Simulation summary

Crystal & Symmetry & Theory & Imaginary dielectric function ε$_2$ (interband only) at 0.5 eV & Imaginary dielectric function ε$_2$ (interband only) at 0.75 eV & Imaginary dielectric function ε$_2$ (interband only) at 1 eV & Imaginary dielectric function ε$_2$ (interband only) at 1.25 eV & Imaginary dielectric function ε$_2$ (interband only) at 1.5 eV & Imaginary dielectric function ε$_2$ (interband only) at 2 eV \\
\hline
Y3Ru2Rh & P4/mmm & r2SCAN & 63 & 21 & 9.5 & 12 & 12 & 11 \\